Calculated properties

Compound	Symmetry	System	Theory	Result
Fe2Ni5Pd5	Pmmm	Pmmm order with 33% unlike pairs	r²SCAN	mass per unit volume 10.19 g/cm^3; mean nearest-neighbour (NN) spacing 2.542 angstrom; cell parameter a 3.758 angstrom; b-axis length 3.779 angstrom; c 10.75 angstrom
ordered CdS0.25Se0.5Te0.25	I-42m, no. 121	-	GGA-PBEsol	mass per unit volume 5.552 g/cm^3; mean nearest-neighbour (NN) spacing 2.595 angstrom; cell parameter a 6.130 angstrom; c 12.21 angstrom; average distance from the Cd site to its 4 nearest neighbors 2.654 angstrom
Au3NiMn2	Cmmm, no. 65	-	GGA-PBEsol	mass per unit volume 14.22 g/cm^3; mean nearest-neighbour (NN) spacing 2.727 angstrom; cell parameter a 3.929 angstrom; b-axis length 11.92 angstrom; c 3.788 angstrom; average distance from the Ni site to its 12 nearest neighbors 2.744 angstrom
BaMg5Ni2	Immm	-	r²SCAN	mass per unit volume 3.474 g/cm^3; mean nearest-neighbour (NN) spacing 2.732 angstrom; cell parameter a 4.289 angstrom; b-axis length 8.083 angstrom; c 10.38 angstrom; average distance from the Ni site to its 7 nearest neighbors 2.690 angstrom
Sn4CuInNi2	P-3m1, no. 164	-	r²SCAN	mass per unit volume 8.097 g/cm^3; mean nearest-neighbour (NN) spacing 2.588 angstrom; cell parameter a 4.204 angstrom; c 10.32 angstrom; average distance from the In site to its 8 nearest neighbors 2.934 angstrom
Bi6S4Se2Te3	Cm	-	rev-vdW-DF2	mass per unit volume 7.150 g/cm^3; mean nearest-neighbour (NN) spacing 2.898 angstrom; cell parameter a 21.76 angstrom; b-axis length 4.185 angstrom; c 10.13 angstrom; conventional-cell β 104.6 deg
PdUAs2	P4/nmm, no. 129	-	GGA-PBEsol	mass per unit volume 11.31 g/cm^3; mean nearest-neighbour (NN) spacing 2.742 angstrom; cell parameter a 3.944 angstrom; c 9.326 angstrom; first-shell ⟨d⟩ at the As site 2.799 angstrom
ZrSn2Ge3Se12	P1, no. 1	-	r²SCAN	mass per unit volume 4.602 g/cm^3; mean nearest-neighbour (NN) spacing 2.413 angstrom; cell parameter a 6.416 angstrom; b-axis length 9.612 angstrom; c 9.670 angstrom; average distance from the Zr site to its 4 nearest neighbors 2.587 angstrom
NaCa2GaO4	I-42m	-	GGA-PBEsol	mass per unit volume 3.352 g/cm^3; mean nearest-neighbour (NN) spacing 2.029 angstrom; cell parameter a 5.503 angstrom; c 7.748 angstrom; average distance from the Ca site to its 4 nearest neighbors 2.234 angstrom
In3AlSb4	P2/m	-	GGA-PBEsol	mass per unit volume 6.733 g/cm^3; mean nearest-neighbour (NN) spacing 2.918 angstrom
BiSnAu2	P-3m1, no. 164	-	r²SCAN	mass per unit volume 12.23 g/cm^3; mean nearest-neighbour (NN) spacing 2.857 angstrom
V2Mn3Co	R-3m	-	r²SCAN	mass per unit volume 7.876 g/cm^3; mean nearest-neighbour (NN) spacing 2.404 angstrom; cell parameter a 4.511 angstrom; c 11.69 angstrom; average distance from the V site to its 16 nearest neighbors 2.727 angstrom
In3V2Hf3	Immm, no. 71	-	r²SCAN	mass per unit volume 10.50 g/cm^3; mean nearest-neighbour (NN) spacing 2.895 angstrom; cell parameter a 4.131 angstrom; b-axis length 4.255 angstrom; c 17.67 angstrom; average distance from the V site to its 12 nearest neighbors 2.929 angstrom
AlMnLa	Imma, no. 74	-	GGA-PBEsol	mass per unit volume 6.067 g/cm^3; mean nearest-neighbour (NN) spacing 2.887 angstrom; cell parameter a 5.482 angstrom; b-axis length 5.737 angstrom; c 7.688 angstrom; average distance from the La site to its 16 nearest neighbors 3.292 angstrom
ordered Al0.25Ga0.75Te0.25Se0.25S0.5	P1, no. 1	P1-type order, 50% pairs of dissimilar atoms	HSE06+D3	mass per unit volume 4.199 g/cm^3; mean nearest-neighbour (NN) spacing 2.407 angstrom; cell parameter a 7.489 angstrom; b-axis length 7.492 angstrom; c 8.523 angstrom
TiGeO4	Cmmm, no. 65	-	GGA-PBEsol	mass per unit volume 5.143 g/cm^3; mean nearest-neighbour (NN) spacing 1.912 angstrom; cell parameter a 6.404 angstrom; b-axis length 6.429 angstrom; c 2.894 angstrom; average distance from the Ti site to its 6 nearest neighbors 1.948 angstrom